Calculated properties

According to DFT-LDA, monoclinic InRb2KF4 (Pm) has a directionally averaged hole effective mass (harmonic mean) of 1.040 mₑ.
At the SCAN+rVV10 level, trigonal BGaAlP3 (P3m1) shows a directionally averaged hole effective mass (harmonic mean) of 0.297 mₑ.
According to OFR2, cubic CdMnIn2F6 (Fm-3m) (remark: not the ground state; doubtful) has a directionally averaged hole effective mass (harmonic mean) of 1.889 mₑ.
According to SOGGA, monoclinic WCa2O5 (C2/c) has a directionally averaged hole effective mass (harmonic mean) of 2.055 mₑ.
At the HSEsol level, monoclinic lead metatantalate (C2/m) (remark: doubtful) shows a directionally averaged hole effective mass (harmonic mean) of 0.689 mₑ.
According to DFT (PBEsol), trigonal PbSnZrBa3O9 (P3m1) (remark: doubtful) has a directionally averaged hole effective mass (harmonic mean) of 1.135 mₑ.
At the MN12-L level, orthorhombic BeMgC4 (Cmmm) shows a directionally averaged hole effective mass (harmonic mean) of 1.534 mₑ.
According to DFT (PBEsol), K2AcAlSe4 (P2/m) has a directionally averaged hole effective mass (harmonic mean) of 0.347 mₑ, a Hill shear modulus of 19.49 GPa, an E_Hill of 49.75 GPa, a Poisson's ratio (Hill) of 0.276 and an aggregate compressional wave velocity VP of 3.680 km s⁻¹.
According to r2SCAN+D3(BJ), Sc4SSeTe4 (Pm) has a directionally averaged hole effective mass (harmonic mean) of 0.310 mₑ.
According to r2SCAN+D3(BJ), cubic OsSrNa2O6 (Fm-3m) (remark: doubtful) has a directionally averaged hole effective mass (harmonic mean) of 2.827 mₑ.
According to DFT (PBEsol), monoclinic SnCaCu2SSe3 (Cm) (remark: doubtful) has a directionally averaged hole effective mass (harmonic mean) of 0.673 mₑ.
At the optB88-vdW level, rhombohedral ZrSi3C4 (R3m) shows a directionally averaged hole effective mass (harmonic mean) of 0.620 mₑ.
At the DFT (PBEsol) level, tetragonal Be2SrPAs (I4mm) shows a directionally averaged hole effective mass (harmonic mean) of 0.173 mₑ, a Hill shear modulus of 37.55 GPa, an E_Hill of 95.76 GPa, an elastic tensor component C11 of 173.9 GPa and an elastic tensor component C12 of 11.83 GPa.
According to TPSS, Hf2N2Se (Immm) has a directionally averaged hole effective mass (harmonic mean) of 0.374 mₑ.
At the WC level, cubic InIrHfMg (F-43m) shows a directionally averaged hole effective mass (harmonic mean) of 0.557 mₑ.
At the DFT (PBEsol) level, CsAcF4 (P4/mmm) (remark: doubtful) shows a directionally averaged hole effective mass (harmonic mean) of 2.950 mₑ.